DFT results

SnH2Cl⁺ formation from gas-phase SnH3Cl (e⁻ + SnH3Cl → SnH2Cl⁺ + H + 2e⁻) by ωB97M-V//ωB97X-D3(BJ) (remark: not checked against measurements) => minimum energy thermochemically required for the reaction at 0 K 10.96 eV
electron attachment to an isolated CF3CH2 molecule with dissociation into neutral CF3 and the CH2⁻ anion, parent molecule: 2,2,2-trifluoroethyl radical by ωB97M-V//ωB97X-D3(BJ) (remark: not checked against measurements) => minimum energy thermochemically required for the reaction at 0 K 3.99 eV